First-principles data

We ran RPBE on PbSi5C6 (P3m1) (remark: doubtful: it includes the strain energy of another functional's geometry) and found that its formation energy is 0.23 eV/atom. We ran PET-MAD-S 1.6 (machine-learned potential) on Mg2CdZnSe4 (#6) ([100] axis strained uniaxially by -1%) and found that its energy relative to the unstrained cell is 0.539 meV/atom and its uniaxial stress, positive in tension is -0.662 GPa.